Formula  Symmetry  Case  Functional  Remark  Result
perovskite CaTiO3 with 6 Nd for Ca and 6 Al for Ti in 8 formula units  -  one quasi-random cell, stress-free, space group Pm, pseudocubic axes a ≤ b ≤ c  LDA  the same calculation in r2SCAN+rVV10 missed its lab check  soft-mode frequency along the a axis 195 cm^-1; soft-mode frequency along the b axis 171 cm^-1; polar soft-mode frequency ω$_{SM}$ along c 171 cm^-1; proportion of the ionic dielectric response along a arising from the soft phonon 0.61; fraction of the b-axis ionic permittivity due to the soft mode 0.13; soft-mode dielectric strength normalised to the sum over all polar phonons (E ∥ c) 0.12
hydroxyl-covered MgO(111) bearing 13.1 bridge-bonded OH per nm²  -  Cl atom (bonded to Si; accepting 2 H bonds from O; Cl-Si 2.39 Å) of intact adsorbed SiH2Cl2, θ = 1.09 nm⁻²  HSE06 ΔSCF on r2SCAN+rVV10 geometries  its lab check passed, but had no case like this; at best metastable, as a reacted form is lower; a bond of the surface opens  Cl 2p3/2 BE (vs. E$_{vac}$ of the adsorbate-free surface, one-point calibration to experiment) 200.95 eV
reaction Hf(N(CH3)2)3(NH2)(Cp)* → Hf(N(CH3)2)2(NH2)(Cp)* + N(CH3)2* on Hf/N-terminated HfN(100)  -  -  RPBE//rev-vdW-DF2  this method puts whole depositions too far uphill  ΔE of reaction with adsorbates at infinite separation -1.14 eV
initially bare Si0.5Ge0.5(100), with buckled dimers (p(2×2)), after adsorbing 9.8 O per nm²  -  reaction O(g) → O(surface), 1.23 nm² cell  rev-vdW-DF2//r2SCAN+rVV10  r2SCAN+rVV10 missed its lab check on metals; a rebuilt layer, which a real surface needn't reach; one random arrangement of the alloy  integral reaction energy at this coverage, averaged from zero coverage -7.09 eV
iridium dioxide  P4$_2$/mnm  interstitial S (S$_{i}$), lowest-energy site, kick-out configuration with S on the O site, S coordinated by 1 O, host O displaced from lattice sites, S from H$_2$S releasing H$_2$  PBEsol on rescaled r2SCAN geometries  not checked against measurements  energy of solution ΔE$_{sol}$ (ZPE not included) 4.27 eV; zero-point-corrected dissolution energy (zero-point term from r²SCAN) 4.24 eV
indium(III) phosphide  F-43m  substitutional Cu on the In site at the P-core 90° Shockley partial, Burgers vector 1/6⟨112⟩, line along ⟨110⟩, glide plane (111), core structure: glide set, with the double-period reconstruction, one defect per 16.7 Å of line  dielectric-dependent r2SCAN hybrid on r2SCAN geometries  the same calculation in r2SCAN missed its lab check in Si; includes the potential of a charged line, which depends on the cell  defect–dislocation binding energy for q = -2, positive for attraction 0.94 eV
gas-phase reaction Hf(MeCp)2(CH3)2 + SiH3OSiOSiH3 → Hf(Si(CH3)(OSiH3)2)(MeCp)2(CH3)  -  second reactant: a molecular model of a twofold Si, which is a silylene; surface modeled: silica  transition-state theory with Eckart tunneling on ωB97M-V//ωB97X-D3(BJ)  not checked against measurements; overstated, as the saddle lies below the reactants  high-pressure-limit log₁₀(reaction efficiency per collision) at 100 °C -4.5; high-pressure-limit log₁₀(reaction efficiency per collision) at 200 °C -5.1; high-pressure-limit log₁₀(reaction efficiency per collision) at 300 °C -5.5; high-pressure-limit log₁₀(reaction efficiency per collision) at 400 °C -5.7
perovskite SrZrO3 with 1 Zn for Zr and 2 Ta for Zr in 8 formula units  -  lowest arrangement found, stress-free, space group P-1  HSE06 on r2SCAN+rVV10 geometries  not checked against measurements  theoretical bandgap energy 4.22 eV
aqueous ScCl$_2$(H$_2$O)-NHSc(OH)$_2$(H$_2$O) + OH⁻ reaction (Sc–N cleavage, ScN cluster model)  -  3 more waters included explicitly, 1 mol dm⁻³ etchant, proceeds by hydrolysis  ωB97M-V/SMD//B3LYP-D4  this method missed its lab check; the metal has fewer neighbors than in many solids, so may react far more easily than its film; the metal may hold too few waters; ωB97M-V's barriers on metals are below measured ones; forms with a further bridge, which can be much lower, were left out  ΔE‡_elec(gas) contribution to ΔG‡ (25 °C) 130.9 kJ/mol; continuum solvation contribution to ΔG‡ at 25 °C -65.3 kJ/mol; zero-point correction to the Gibbs free energy barrier at 25 °C -10.5 kJ/mol; thermal enthalpy term in the activation free energy at 25 °C 0.2 kJ/mol; −TΔS‡ at 25 °C -1.2 kJ/mol
a-InGaZnO$_4$ (6.9 OH/nm²)  -  band of the C-C stretch of CH3 bonded to C (one mode per cell) at the reacting site after the step O-H* + ZnEt2 → O-ZnEt* + C2H6, slab model with a cell area of 1.2 nm²  rev-vdW-DF2  such values missed their lab check in r2SCAN+rVV10; one small patch, and a learned potential made the glass; the product may have lower forms  band position (harmonic approximation) 998 cm^-1
argutite (germanium oxide)  -  N-vacancy pair (N$_{O}$–V$_{O}$), charge 0, spin 1/2, about C2v symmetry, nucleus: Ge with 1 N at 1.80 Å and 4 O at 1.82 to 1.93 Å, 3.65 Å from the atom with the most spin, mean of 2 alike  HSE06  this charge is never the stable one  ⁷³Ge NQCC (eQV_zz/h) 64.9 MHz; nuclear quadrupole coupling asymmetry η 0.14; net spin within the atom's Voronoi cell 0.144 electrons; s-projected spin magnetization within the atom's PAW sphere 0.019 electrons; p contribution to the site's PAW-sphere spin magnetisation 0.029 electrons; N$_d$↑ − N$_d$↓ in the atom's PAW sphere 0.011 electrons
W_Si substitutional defect at the Σ5 (310)[001] symmetric tilt GB in CoSi$_2$ (fluorite)  -  Si substitutional site, 0.2 Å off the boundary plane, 1 solute/0.89 nm²  r²SCAN  not checked against measurements  segregation energy relative to a substitutional site in bulk CoSi$_2$ (negative = favorable segregation) -0.40 eV
F-for-OH exchanged (5.4 nm⁻²) reconstructed amorphous Al$_2$O$_3$ with OH  -  recoil ejection of AlF from the surface, outward-normal kick to the whole AlF group, 2 Al-O and 2 Al-F bonds to the surface, Al 1.39 Å below the highest atom, 1.11 nm² cell, 0 K  r²SCAN  not checked against measurements; a learned potential made the glass  neutral AlF removal energy at frozen geometry 12.76 eV
Al  Fm-3m  cleavage through a sheet of S on Al sites in the (111) plane, 3.63 S per nm² or 1 per 4 primitive cells of the plane, neutral cell, cut between atomic planes 2.30 Å apart, with S in the crystal before cleaving  r²SCAN  estimated from the stress that remains  sheet-normal dilatation 0.31 angstrom
gaseous LaCl3(NMe3)  -  name: trichloro(trimethylamine)lanthanum  binary-encounter-Bethe (BEB) theory on Hartree-Fock orbitals with an ωB97M-V threshold  not checked against measurements  ionization rate constant K$_{iz}$ for Maxwellian electrons at T$_e$ = 2 eV 4.3e-16 m³/s; ionization rate constant K$_{iz}$ for Maxwellian electrons at T$_e$ = 3 eV 4.2e-15 m³/s; ionization rate constant K$_{iz}$ for Maxwellian electrons at T$_e$ = 5 eV 3e-14 m³/s; ionization rate constant K$_{iz}$ for Maxwellian electrons at T$_e$ = 10 eV 1.6e-13 m³/s
oxygen interstitial near the interface between orthorhombic Hf$_{0.5}$Zr$_{0.5}$O$_2$(100) and amorphous SiO$_2$  -  site in a-SiO$_2$ at 1.0 Å from interface no. 2, bound to 1 O in the +2 state and to 1 Hf plus 1 Si in the -2 state  HSE06  one site in one model; shallow levels aren't counted; includes a wider rearrangement of the stack; the defect moves or rebonds away from this site; its depth differs with its charge  favored charge state at E$_F$ = E$_V$ of orthorhombic Hf$_{0.5}$Zr$_{0.5}$O$_2$ 2 e; preferred charge state with E$_F$ at the bottom of the conduction band of orthorhombic Hf$_{0.5}$Zr$_{0.5}$O$_2$ -2 e